Calculated properties

1. clean (101̄0) surface of GaN, C atom (bonded to 3 H and In; C-In 2.24 Å; one of 2 alike) of intact adsorbed InMe3, at a coverage of 1.01/nm²: HSE06 ΔSCF on r2SCAN+rVV10 geometries (remark: its lab check passed, but had no case like this; at best metastable, as a reacted form is lower) C 1s BE (vs. E_vac of the adsorbate-free surface, one-point calibration to experiment) 288.17 eV
2. Si vacancy near the Ge/Si(001) interface with the Ge pseudomorphic, 7.5 Å on the Si side of interface 1, site bonded to 4 Si atoms: HSE06 (remark: one site in one model; one charge is only metastable; this method missed its lab check) E(-1/-2) − EV, with EV of Si 0.86 eV, trap depth below the Si conduction band, -1/-2 transition 0.27 eV